Calculations on substitutional Al at the Si site 3.3 Å below the Ni/Si-terminated NiSi(010) surface (axes b < a < c) with rev-vdW-DF2 (remark: run without spin, though it may be magnetic) yield a height of Al above the clean surface's top atoms of -3.27 Å, a displacement of Al from the lattice site of 0.08 Å, a distance from Al to the nearest Ni of 2.37 Å, a distance from Al to the nearest Si of 2.70 Å, a Bader charge of Al of 1.77 e and a largest displacement of a host atom of 0.15 Å.